{"compound": "underdense amorphous InGaZnO₄ of density 5.53 g/cm³", "system": "In atom (bonded to 5 O at 2.05 to 2.16 Å), no defects, quench #6", "method": "LAK on r2SCAN geometries", "remark": "such values missed their lab check, which had only other elements; a learned potential made the glass; the sign means little, as η is near 1", "¹¹⁵In nuclear quadrupole coupling constant (C_Q) [MHz]": 119}